Calculated properties

orthorhombic NiCoMg(011) (Imma, orthorhombic) / DFT (r2SCAN) / specific surface energy 1.8 J m⁻²
tetragonal InNi$_6$Ta (P4/mmm, tetragonal) / DFT (r2SCAN) / atomic volume 12 Å³ per atom
Heusler InAg$_2$Gd / Meep, on r²SCAN / extinction ratio of the wire-grid polariser at a wavelength of 193 nm 11.2 dB / wire-grid polarizer transmittance at 193 nm 25 %
rhombohedral HoCe$_6$O$_{12}$(21$\bar{3}$1) (R$\bar{3}$, rhombohedral) / DFT (r2SCAN) / specific surface energy 0.9 J m⁻²
monoclinic AuLaO$_3$(111) (C2/m, monoclinic) / DFT (r2SCAN) / specific surface energy 0.6 J m⁻²
ScAg5 (C2/m) / DFT (r2SCAN) / G 31 GPa / Young's modulus 85 GPa
monoclinic ZnCu$_4$Ni$_3$ (C2/m, monoclinic) / DFT (r2SCAN) / bulk modulus B 179 GPa
tetragonal MnNb$_2$B$_2$ (P4/mbm, tetragonal) / DFT (r2SCAN) / crystallographic density D$_x$ 7.56 g/cm3 / E$_{compound}$ − E$_{competing}$ phases 46 meV/atom / cohesive energy 6.31 eV/atom / density of states at the Fermi energy 0.59 per eV per atom